compound  system  theory  average distance between the defect N atom and 3 neighboring W atoms [angstrom]  average distance between the defect Cl atom and 3 neighboring W atoms [angstrom]
2H-WSe$_{2}$  Cl–N defect pair ($\mathrm{Cl_{Se}}$–$\mathrm{N_{Se}}$), C_3v-symmetric center with charge 0, 2H host at measured lattice parameters  RPBE  2.008  2.554